First-principles data

formula; symmetry; system; functional; remark; result
amorphous 10:1:1 indium-gallium-zinc oxide; -; "O atom (bonded to 4 In; 3.48 Å from the defect) at interstitial H (charge -1; as a hydroxyl; nearest metals In at 2.6 Å, In at 2.6 Å, In at 2.6 Å, In at 2.7 Å and In at 3.4 Å)"; LAK on r²SCAN geometries; "such values missed their lab check; a learned potential made the glass; it may ionize in a larger cell; metals trap two of the electrons, and in HSE06 such forms are almost never as stable as charge +1"; ¹⁷O quadrupole coupling C_Q (eQV_zz/h) 2.12 MHz
amorphous 1:3:6 indium-gallium-zinc oxide; -; O atom (bonded to 3 Zn at 1.83 to 1.96 Å), melt-quench model no. 1, without defects; HSE06 on r²SCAN geometries; "such values missed their lab check; a learned potential made the glass"; ¹⁷O quadrupole coupling C_Q (eQV_zz/h) 4.56 MHz
an extra Ga atom in amorphous silicon oxycarbide with 9% C and no H; -; charge +3, Fermi level at mid-gap, mean over cells' lowest sites; r2SCAN meta-GGA; "not checked against measurements; the glass is a bond-switching model"; "formation energy with μ_Ga = E(bulk Ga) 6.08 eV; E_sol (ref. free Ga atom) 3.24 eV"
Sb/Ru(0001) (single adatom); -; -; transition-state theory on PBEsol with r²SCAN+rVV10's prefactor; the same calculation in r2SCAN+rVV10 missed its lab check on barriers; "site-to-site jump frequency per path along the easiest direction at 25 °C 3.8e+09 s⁻¹; site-to-site jump frequency per path along the easiest direction at 100 °C 1.3e+10 s⁻¹; site-to-site jump frequency per path along the easiest direction at 250 °C 5.4e+10 s⁻¹"
a-HfO2; -; reaction Hf-O + H2 → Hf-H + H-O of one molecule with one Hf-O bond, site selected for a low-lying product state, Hf–O distance 1.91 Å, first shell of 6 O for the attacked Hf and 2 Hf for the leaving O, Hf–O–Hf = 140°; r²SCAN+rVV10; "a learned potential made the glass; other bonds change too; the attacked bond doesn't fully break"; ΔE_ZPE at the TS (vs. free gas + empty glass) 0.14 eV
zinc-blende ZnSe; -; Hf at the Zn position; HSE06 hybrid DFT; -; "E_ZPL (hole capture, initial charge +1) 1.76 eV; Franck-Condon shift dFC for capture of a hole by a center of charge +1 0.31 eV; mean phonon energy Eph for capture of a hole by the +1 charge state 25 meV; Huang–Rhys factor (lower bound) for hole capture in the +1 charge state 12.5; classical NMP hole-capture barrier (initial charge state +1) 1.70 eV; PL band maximum ħω_max for radiative capture of a VBM hole in charge state +1 1.45 eV"
alpha-gallium mononitride; -; Ta interstitial, μi = μi(pure element) for every species; HSE06 hybrid DFT; "a lower state may be missing; a hybrid suits this metal reservoir poorly; not checked against measurements"; E_form at the VBM (q = +1) 6.49 eV
a-GeS2; -; one Ar atom, guest in the most stable position of one cell, its centre 3.58 Å from the nearest atom of the empty glass, nearest guest–host pair Ar–S at 3.61 Å; PBE0-D3(BJ) on r²SCAN+rVV10 geometries; "not checked against measurements; a learned potential made the glass"; incorporation energy relative to the isolated gas species (negative if bound) -0.24 eV
the gas-phase reaction Ti(NMe2)4(NH3) → Ti(NMe2)4 + NH3; -; -; ωB97M(2)//PBE0-D3(BJ); "not checked against measurements; a ligand is only loosely held"; DH_298 (bond dissociation enthalpy) 12.7 kJ mol⁻¹
initially clean GaAs(110) with 6.7 adsorbed HF molecules per nm²; -; surface unit cell of 1.35 nm²; r²SCAN+rVV10; from a provisional projection; "average As-Ga back-bond ICOHP before surface modification (bonds that stay intact, surface As that receives 1 added H) -5.25 eV; final-state average ICOHP of the unbroken back bonds to Ga of surface As atoms having 1 added H neighbors -5.12 eV"
clean AlN(10-10) slab; -; "surface Al atom (bonded to 3 N, and to O of the adsorbate; 0.1 Å above the adsorbate-free surface's top heavy atom; one of 2 alike) beside reacted H2O2 (split into O2 (on Al) and 2 × H (on N)), coverage 1.08 × 10¹⁴ cm⁻²"; HSE06 ΔSCF on r²SCAN+rVV10 geometries; "its lab check passed, but had no case like this; its calibration, in a metal, may not carry over; other products may be lower"; Al 2p3/2 XPS peak position on a binding-energy scale zeroed at the adsorbate-free surface's vacuum level and calibrated with one measured line 77.70 eV
hydroxylated α-cristobalite SiO2(101) with 4.9 single silanols per nm²; -; reaction O-H* + Ta(NMe2)5 → O-Ta(NMe2)4* + HNMe2 (first ligand exchange), surface cell area 1.63 nm²; r²SCAN+rVV10; -; Ta-O internuclear distance across the new bond in the optimized product structure 2.03 Å
bare Mo(110); -; "reaction [C8H17S]* + MoCl5 → Cl* + [C8H17S]MoCl4* at a full inhibitor layer of 1-octanethiol (bound by OctSH → C8H17S* + ½ H2; 5.9 per nm²), less one molecule per cell,, 1.54 nm² cell"; optB88-vdW//r²SCAN+rVV10; "not checked against measurements; the reference layer relaxed to a lower form"; "ΔE_rxn (separated reactants → adsorbed products) -3.50 eV; E(separated products) − E(separated reactants) 1.24 eV"
gaseous SiHMe(OEt); -; name: ethoxohydrido(methyl)silicon; ωB97M-V without VV10//ωB97X-D3(BJ); -; net dipole moment 0.52 D
amorphous InGaZnO4; -; "Ga atom (bonded to 4 O; 3.22 Å from the defect) at an O vacancy holding one H (charge -1; as H on metal; the missing O was bonded to 1 In, 1 Ga and 1 Zn; nearest metals In at 1.9 Å, Ga at 2.1 Å, Zn at 2.1 Å, Ga at 2.8 Å and Ga at 3.2 Å)"; r2SCAN meta-GGA; "not checked against measurements; a learned potential made the glass; it may ionize in a larger cell; metals trap two of the electrons, and in HSE06 such forms are almost never as stable as charge +1; without the cell's charged background, about 0.2 eV higher per unit of positive charge; with the core hole its sign may differ"; "initial-state gallium 1s core-electron binding energy minus its mean value in the film without defects -0.01 eV; initial-state Ga 1s core-level binding energy shift relative to the same atom in the defect-free structure 0.05 eV"
wurtzite Ga0.75Sc0.25N alloyed with Al at 33.3% of the cation sites; -; zero external stress, random alloy modelled by one Ga20Al16Sc12N48 SQS, no domain walls; HSE06 hybrid DFT; not checked against measurements; "e33 1.80 C m⁻²; e31 -0.58 C m⁻²; e15 -0.26 C m⁻²; piezoelectric stress constant e31,f of a clamped thin film -1.42 C m⁻²"
O vacancy near the interface of HfO2/SiO2 on the (001) surface of Si; -; 1.3 Å into amorphous SiO2 from interface 4, the lower (001) face of Si against SiO2, site bonded to 2 Si; HSE06 hybrid DFT; "one site in one model; this method missed its lab check"; Fermi-contact term A_iso for Si-29, atom of highest spin density, q = +1 -398.7 MHz
the aqueous cleavage of the As-O bond of As(OH)2-OAs(OH)2 (a cluster model of the native oxide of a III-V compound of As) by acid hydrolysis with H3O⁺; -; 3 further explicit waters, etchant at 1 mol/L, associative path; LC-ωPBE-D3(BJ)/SMD//B3LYP-D4; "this method missed its lab check; the change with temperature is unreliable; probably too high, as the hydronium must stay beside the bond"; "log10(k_Eyring/s⁻¹) per bond at 80 °C with 1 mol/L etchant 1.3; log10(k_Eyring/s⁻¹) per bond at 160 °C with 1 mol/L etchant 1.7"
the gas-phase dissociation InCl(OtBu) → InCl + OtBu; -; -; B2GP-PLYP-D3(BJ)//ωB97X-D3(BJ); not checked against measurements; BDE(0 K) 1.20 eV
the gas-phase dissociation WO2(OMe) → WO2 + OCH3; -; -; ωB97M-V//ωB97X-D3(BJ); "not checked against measurements; spin-contaminated"; BDE(0 K) 4.85 eV
Al-for-In substitution with H introduced near the bixbyite In2O3(001)/amorphous Al2O3 heterointerface; -; 6.6 Å inside the bixbyite In2O3 layer, measured from interface 1; r2SCAN meta-GGA; "one site in one model; this method missed its lab check"; "O–H interatomic distance, q = +1 0.984 Å; harmonic O-H stretching-mode wavenumber (q = +1) 3345 cm-1; anharmonic O–H stretching frequency, charge state +1 3080 cm-1; harmonic O–²H stretching frequency, charge state +1 2435 cm-1; ν_anh(O-D), charge +1 2294 cm-1"
gas-phase dissociative ionization e⁻ + Hmmp → CH3OCH2C(CH3)2⁺ + OH + 2 e⁻; -; parent molecule: 1-methoxy-2-methyl-2-propanol; PBE0-D3(BJ)//ωB97X-D3(BJ); -; thermochemical threshold Eth(0 K) 10.54 eV
pristine Co(0001); -; "reaction MoCl5 → MoCl4* + Cl* at a full inhibitor layer of (dimethylamino)trimethylsilane (bound by SiMe3(NMe2) → SiC5H14N* + ½ H2; 2.0 per nm²), less one molecule per cell,, surface cell area 1.47 nm², p = 10 Pa"; transition-state theory on rev-vdW-DF2//r²SCAN+rVV10; "not checked against measurements; with estimated vibrations"; "Arrhenius activation energy of the surface reaction starting from the adsorbed state at 400 °C 0.21 eV; base-10 logarithm of the unimolecular rate constant from the adsorbed state in s⁻¹ at 400 °C 11.7; log10(k_−1/s⁻¹) for the reverse step at 400 °C 12.9; log10 of the site-normalised forward rate (s⁻¹) at 400 °C, reverse step neglected 4.1"
TiSi2 (titanium disilicide); Fddd; cleavage along the (011) plane, C54 cell with b < a < c, bulk layer spacing d = 2.08 Å at the cleavage plane, two mixed Ti–Si surfaces; RPBE on rescaled r²SCAN geometries; "not checked against measurements; may be of another magnetic state"; "relaxed work of separation W_sep in the 1×1 surface cell (both surfaces combined) 3.38 J m⁻²; ideal work of separation W_sep to create two unrelaxed surfaces 3.63 J m⁻²; rigid-block cohesive strength estimated at the separation of maximum traction in r2SCAN 28.5 GPa"